Task: estimate the PBEsol result for NiFe2W(100) (space group I-4m2, #119) (7.2 Å film).
Answer: vacuum work function 4.75 eV

Q: What does r2SCAN give for the (111) surface of Sc2Ni6B (space group Fm-3m) (8.6 Å film)?
A: The vacuum work function is 4.41 eV.

Task: estimate the r2SCAN result for ZnY3N(100) (space group Cmcm, #63) (7.0 Å film).
Answer: vacuum work function 2.53 eV

Q: What does r2SCAN give for Pd3V(0001) (space group P63/mmc, #194) (4.4 Å film)?
A: The vacuum work function is 4.84 eV.

Q: What does PBEsol give for ScYSi(100) (space group I4/mmm, #139) (8.3 Å film)?
A: The vacuum work function is 3.23 eV.

Task: estimate the PBEsol result for the (10-10) surface of U3O8 (space group P-62m) (5.9 Å film) (remark: doubtful).
Answer: vacuum work function 3.59 eV

Q: What does r2SCAN+SOC give for GaRh6Sc5(001) (space group Immm, #71) (6.7 Å film)?
A: The vacuum work function is 4.20 eV.

Task: estimate the r2SCAN result for a (010) film of IrCo (about 8 Å thick ({0001} on the underlying hexagonal axes)) (remark: doubtful).
Answer: vacuum work function 5.20 eV

Task: estimate the BEEF-vdW result for Cr3Ca2O8(110) (space group C2/m, #12) (15.3 Å film).
Answer: vacuum work function 4.57 eV

Q: What does r2SCAN+rVV10 give for the (100) surface of TiVO4 (space group Pmma) (7.6 Å film)?
A: The vacuum work function is 5.13 eV.

Task: estimate the PBEsol result for the (010) surface of VCr2 (space group Cmcm) (12.2 Å film).
Answer: vacuum work function 4.89 eV

Task: estimate the PBEsol result for the (010) surface of IrNiGe2 (space group Pmc21) (11.9 Å film).
Answer: vacuum work function 4.86 eV

Task: estimate the PBEsol result for PtRu(11-20) (space group P-6m2, #187) (5.5 Å film).
Answer: vacuum work function 5.00 eV

Q: What does HSE06 give for the (110) surface of LuAg4 (space group I4/m) (9.4 Å film)?
A: The vacuum work function is 4.11 eV.

Task: estimate the HSE06 result for a thin (110)-oriented layer of InPdPtY (about 12 Å thick, with Ga for the outermost In).
Answer: vacuum work function 3.39 eV

Task: estimate the PBEsol result for a thin (100)-oriented layer of AlNiRhY2 (about 8 Å thick (on the ordered crystal's own axes), with Ga for the outermost Al).
Answer: vacuum work function 3.53 eV

Task: estimate the r2SCAN+rVV10 result for a sheet of GaAl3N3Sb (space group P3m1) (1 layer) (remark: doubtful: the differences between the cells may be largely numerical noise or rounding).
Answer: vacuum work function 4.72 eV

Q: What does r2SCAN give for the (10-10) surface of HfNiGa (space group P-62m) (11.8 Å film)?
A: The vacuum work function is 4.05 eV.

Q: What does r2SCAN give for Ni2FeMn(11-20) (space group R3m, #160) (3.7 Å film)?
A: The vacuum work function is 3.86 eV.

Task: estimate the WC result for Cu2RhTi(100) (space group I4/mmm, #139) (5.3 Å film).
Answer: vacuum work function 4.31 eV

Q: What does PBEsol give for a freestanding sheet of Co3IrTe8 (space group C2/m, #12) (2 layers)?
A: The vacuum work function is 4.64 eV.

Q: What does LDA give for a thin (001)-oriented layer of Co4Fe3 (about 10 Å thick ({100} on the underlying cubic axes))?
A: The vacuum work function is 4.55 eV.

Q: What does HSE06 give for a thin (10-10)-oriented layer of In2PdLa3Mg3 (about 13 Å thick (on the ordered crystal's own axes))?
A: The vacuum work function is 3.04 eV.

Task: estimate the PBEsol result for a thin (10-10)-oriented layer of Ga3CoZr2 (about 9 Å thick (on the ordered crystal's own axes)).
Answer: vacuum work function 3.74 eV

Task: estimate the BEEF-vdW result for GaCu2Mn(110) (space group Fm-3m, #225) (6.2 Å film).
Answer: vacuum work function 4.72 eV

Task: estimate the LDA result for a thin (001)-oriented layer of TiScSi (about 7 Å thick (on the ordered crystal's own axes)).
Answer: vacuum work function 3.36 eV

Q: What does PBEsol give for the (110) surface of YWC2 (space group Pnma) (4.3 Å film)?
A: The vacuum work function is 3.81 eV.

Q: What does r2SCAN give for Ni2CoRu3(010) (space group Cm, #8) (5.2 Å film) (remark: doubtful)?
A: The vacuum work function is 4.54 eV.

Task: estimate the HSE06 result for YMg5Ba4(110) (space group P4/mmm, #123) (11.6 Å film).
Answer: vacuum work function 2.54 eV

Q: What does r2SCAN give for Zr3S(110) (space group I-4, #82) (15.2 Å film)?
A: The vacuum work function is 3.18 eV.

Q: What does HSE06 give for the (110) surface of Co4Pt5Ni (space group P4/mmm) (7.5 Å film) (remark: doubtful: the cells may be in different spin or electronic states, so their differences needn't come from the stated change)?
A: The vacuum work function is 4.80 eV.

Task: estimate the HSE06 result for the (110) surface of NbPt2 (space group Immm) (11.4 Å film).
Answer: vacuum work function 4.91 eV